Q: What does DFT (PBEsol) give for a (110) slab of ordered W₀.₅Mo₀.₅Ge₂ (~9 Å thick, outermost Mo replaced by Ti)?
A: The electron work function is 4.1 eV.

Q: What does r2SCAN+rVV10 give for AgFeKF₆ (space group C2)?
A: The maximum spin magnetic moment on a single atom is 4.066 μB.

Task: estimate the DFT (PBEsol) result for B₂AsP (space group P4̄m2).
Answer: volume per atom 13 Å^3/atom

Q: What does vdW-DF2 give for a neutral vanadium antisite on the Al site in AlV₂N (space group R3̄m) (28-atom cell, chemical potentials of the pure elements) (remark: doubtful: it includes the strain energy of another functional's geometry)?
A: The formation energy E_f is -0.5 eV.

Task: estimate the DFT (PBEsol) result for a neutral O monovacancy (VO) (3-fold site) in IrLi₂Na₂O₄ (space group C2/m) (supercell of 27 atoms).
Answer: net spin magnetisation per cell 3 μB and maximum spin magnetic moment on a single atom 0.530 μB

Task: estimate the hybrid DFT (HSE06) result for an Y-for-La substitution (YLa) in LaCsSTe (space group R3m) (1-in-13 replacement).
Answer: substitution energy 0.3 eV

Q: What does DFT (r2SCAN) give for ZnCdGe2As4 (space group P1)?
A: The E_form is -0.2 eV/atom.

Task: estimate the DFT (r2SCAN) result for Mo₂WNb₃ (space group Imma).
Answer: volume per atom 17 Å^3/atom

Task: estimate the HSE03 result for the (001) surface of InRhO3 (space group Pnma) (5.3 Å film).
Answer: EA 4.5 eV

Task: estimate the PET-MAD-S 1.6 (machine-learned potential) result for K2LiSb (space group Cmcm).
Answer: volume per atom 36 Å^3/atom

Q: What does HSEsol give for the Ag₅ScY₄(101) surface (space group P4/mmm) (10.3 Å thick layer) (remark: doubtful: it includes the strain energy of another functional's geometry)?
A: The specific surface energy is 1.4 J/m².

Q: What does r2SCAN+D3(BJ) give for a sheet of TaSiTe (space group P4/nmm) (1 layer)?
A: The E_form is -0.4 eV/atom.

Q: What does DFT (PBEsol) give for Pb₃SnCd₂Be₂As₈ (space group C2)?
A: The volume per atom is 26 Å^3/atom.

Q: What does BEEF-vdW give for the Sn₂Mg₂Ba(100) surface (space group P4/nmm) (7.3 Å thick layer) (remark: doubtful: it includes the strain energy of another functional's geometry)?
A: The specific surface energy is 0.7 J/m².

Task: estimate the r2SCAN+D3(BJ)-ATM result for the Ga₂Mo₃TiC₂(112̄0) surface (space group P3m1) (4.5 Å thick layer).
Answer: electronic DOS in a window of about ±0.2 eV centered on the Fermi energy 0.580 states/eV per atom

Q: What does optB88-vdW give for a Pb-for-Ag substitution (PbAg) in SnCuAg (space group F4̄3m) (1-in-8 replacement) (remark: doubtful: it includes the strain energy of another functional's geometry)?
A: The substitution energy is 0.2 eV.